Simulation summary

Crystal; Symmetry; Case; Method; Remark; Equilibrium activation energy of diffusion by W vacancies, from its most stable site (W-rich) [eV]; Equilibrium activation energy of diffusion by W vacancies, from its most stable site (C-rich) [eV]
W2C; P-31m; dissolved Pd, rich limits set by the pure elements or spontaneous vacancies, ignoring other compounds; PBEsol on r2SCAN geometries; the same calculation in r2SCAN missed its lab check; 4.63; 4.52